Computed values

[HSE06] MgPd₄Sn₂Sr(112̄0) surface (R3̄m, rhombohedral), d_slab = 11.3 Å: E_vac − E_F = 3.90 eV
[r²SCAN] Hf3NbCN2 (Imm2), (010) surface, 4.5 Å film: E_vac − E_F = 2.92 eV
[LDA] In₂Zr, (001)-oriented film, ~14 Å thick, outermost In replaced by Sn: E_vac − E_F = 4.11 eV
[rev-vdW-DF2] SbNbSe4 (C2/m), sheet, 1 layer: E_vac − E_F = 5.49 eV
[PBEsol] InRh₄Sn₆(0 0 1) surface (I4̄2m, tetragonal), d_slab = 14.5 Å: E_vac − E_F = 4.62 eV
[HSE06] Co5InAl4 (P4/mmm), (110) surface, 8.0 Å film: E_vac − E_F = 4.60 eV
[PBEsol] CrGeO₄(1 1 0) surface (I4₁md, tetragonal), d_slab = 6.6 Å: E_vac − E_F = 6.46 eV
[PBEsol] IrRh2Pt (R-3m), (10-10) surface, 7.8 Å film: E_vac − E_F = 5.29 eV
[HSE06] CrMoN₄W₂(112̄0) surface (P6̄m2, hexagonal), d_slab = 7.0 Å: E_vac − E_F = 4.39 eV
[optB86b-vdW] Ag3Te (P63/mmc), (0001) surface, 9.5 Å film: E_vac − E_F = 4.50 eV
[r2SCAN+rVV10] LaTa2Fe3 (P4/mmm), (110) surface, 4.3 Å film: E_vac − E_F = 3.46 eV
[r²SCAN] AlCo₂Ni(1 0 0) surface (I4̄m2, tetragonal), d_slab = 7.3 Å (remark: doubtful): E_vac − E_F = 4.69 eV
[PBEsol] CoRhScSi₂(1 0 0) surface (I4̄m2, tetragonal), d_slab = 5.8 Å: E_vac − E_F = 4.52 eV
[vdW-DF-cx] CuPdScSn(1 1 0) surface (F4̄3m, cubic), d_slab = 9.1 Å: E_vac − E_F = 4.22 eV
[vdW-DF2] AlCu₅Ni₆(0 0 1) surface (Immm, orthorhombic), d_slab = 10.7 Å: E_vac − E_F = 5.17 eV
[HSE06] As₂C₂HfTi₃(112̄0) surface (P3m1, trigonal), d_slab = 6.4 Å: E_vac − E_F = 3.92 eV